ordered AlP₀.₅Sb₀.₅ (space group I-42d) / BEEF-vdW (remark: doubtful: it includes the strain energy of another functional's geometry) / energy of formation -0.4 eV per atom
VNi7 (space group Fm-3m), Cr substituting for V, 1 in 4 / PBEsol+DMFT / largest lasting moment of a d shell in the paramagnet 3.698 μB / largest instantaneous moment of a d shell 3.900 μB
CNSi₂Ti₄ (space group P-3m1), Si-site Ge, on 1 of 8 sublattice sites / PBEsol / density of states within about 0.4 eV of the Fermi level 0.411 states/eV per atom
TiZn₃Zr₂ (space group P4/mmm), (101) slab, t_film = 9.2 Å / r2SCAN / surface energy 2.1 J/m²